Task: estimate the ωB97M-V//ωB97X-D3(BJ) result for the gas-phase ion-pair formation e⁻ + SnMe3(CH2tBu) → SnMe2(CH2tBu)⁺ + CH3⁻ + e⁻ (remark: not checked against measurements).
Answer: thermochemical threshold energy at 0 K 8.96 eV

Q: What does r²SCAN-D4//ωB97X-D3(BJ) give for the gas-phase ion-pair formation e⁻ + Mn(MeCp)(CO)3 → Mn(MeCp)(CO)2⁻ + CO⁺ + e⁻ (remark: not checked against measurements; the double hybrid and the other functionals disagree)?
A: The thermochemical threshold energy at 0 K is 14.72 eV.

Q: What does r²SCAN-D4//ωB97X-D3(BJ) give for the gas-phase dissociative ionization e⁻ + Sb(iPr)Cl2 → Sb(iPr)Cl + Cl⁺ + 2 e⁻ (remark: not checked against measurements)?
A: The thermochemical threshold energy at 0 K is 16.51 eV.

Task: estimate the ωB97M-V//ωB97X-D3(BJ) result for the ionizing collision of an electron with a free ZnI$_{2}$ molecule producing ZnI + I⁺ + 2e (remark: not checked against measurements).
Answer: thermochemical threshold energy at 0 K 13.45 eV